First-principles data

crystal, functional, remark, ΔE of reaction with adsorbates at infinite separation [eV]
dissociation of adsorbed cyclo[CH2CH2CH2CH2CH2CH2] into cyclo[CH2CH2CH2CH2CH2CH]* and H* on Ir(100), r2SCAN+rVV10//rev-vdW-DF2, not checked against measurements, -0.49
SiH3SiH2* dissociation to SiH3* and SiH2* on the mixed Ni/Si termination of NiSi(010) (b < a < c setting), rev-vdW-DF2, not checked against measurements; a pose with a barely broken bond is lower, -0.41
decomposition of adsorbed AlH(CH3) to adsorbed AlH and adsorbed CH3 on Al/Ru-terminated RuAl(110), rev-vdW-DF2, this method puts whole depositions too far uphill, 0.65
the reaction Al(N(CH3)2)3Cl* → Al(N(CH3)2)2Cl* + N(CH3)2* on Al-terminated D023-ZrAl3(110), RPBE//rev-vdW-DF2, this method puts whole depositions too far uphill, -1.41
decomposition of adsorbed RhO(CH2CHCHCH2) to adsorbed RhO and adsorbed CH2CHCHCH2 on the Rh(100) surface, r2SCAN+rVV10//rev-vdW-DF2, this method puts whole depositions too far uphill, -0.03